Computed values

| crystal | space group | functional | result |
|---|---|---|---|
| monoclinic AuSbO3 | C2/m | DFT-r2SCAN | absorption of a small sphere in water (400 to 700 nm) 0.67 μm²/μm³; absorption of a small sphere in water (700 to 1350 nm) 0.26 μm²/μm³ |
| monoclinic Ba3Mg7Zn4 | C2/m | DFT-r2SCAN | mean Bader charge (Ba) 1.04 e; mean Bader charge (Mg) 0.79 e; mean Bader charge (Zn) -2.17 e |